Computed values

Task: estimate the HSE06-D3(BJ)//r2SCAN+rVV10 result for the reaction O-H* + Ru(tmm)(CO)3 → O-Ru(CO)3(tmm·H)* (Ru(tmm)(CO)3 = tricarbonyl(trimethylenemethane)ruthenium) at a full inhibitor layer of butylphosphonic acid (bound by BuPO3H2 + OH* → PC4H10O3* + H2O; 0.7 per nm²) on methylated amorphous SiO2 with 2.8 × 10¹⁴ Si-CH3/cm² and 1.4 × 10¹⁴ OH/cm² (SiOCH model) (cell footprint 1.45 nm²) (remark: not checked against measurements; one patch of a glass that a learned potential made; the slab may have a lower form).
Answer: apparent activation energy relative to the separated reactants 0.93 eV, ΔE‡ (from the adsorbed state) 1.60 eV, transition-state destabilization by the inhibitor (positive if raised), inhibited minus uninhibited surface at their respective best sites 0.49 eV and final-state energy with products adsorbed, relative to reactants at infinite separation -0.09 eV